Calculated properties

PBEsol run on AuLaS3 (P2_1/m, #11) finished: K_0 = 48 GPa
PBEsol run on AgMnSc2C (P4/mmm, #123) finished: K_0 = 116 GPa
MACE-MPA-0 (machine-learned potential) run on Pb3Sn2Si3 (Amm2, #38) finished: K_0 = 39 GPa
PBEsol run on Au2RbCs3P2 (Pm, #6) finished: K_0 = 20 GPa
EAM (force field) run on Mo6TaTi (Amm2, #38) finished: K_0 = 228 GPa
PBEsol run on Zn2Mg3Se5 (R-3m, #166) finished: K_0 = 71 GPa
MACE-MPA-0 (machine-learned potential) run on RuMg3 (P6_3/mmc, #194) finished: K_0 = 73 GPa
PBEsol run on MgCaSe2 (R-3m, #166) finished: K_0 = 58 GPa
PBEsol run on PtCrS2 (R-3m, #166) finished: K_0 = 148 GPa
PET-MAD-S 1.6 (machine-learned potential) run on TiTaAgC (R3m) finished: K_0 = 153 GPa
PET-MAD-S 1.6 (machine-learned potential) run on AgRaSF (P4/nmm, #129) finished: K_0 = 49 GPa
PBEsol run on MgCd2Zn2Te5 (I-4m2) finished: K_0 = 43 GPa
HSE06 run on CuW2Ta3 (P4/mmm, #123) finished: K_0 = 220 GPa
SevenNet-l3i5 (machine-learned potential) run on Ag2Pd3Ni5 (C2, #5) finished: K_0 = 162 GPa
PET-OMAD-S (machine-learned potential) run on WPtPbO6 (P312, #149) finished: K_0 = 102 GPa
SOGGA run on Rh2MoW (P4/mmm, #123) finished: K_0 = 318 GPa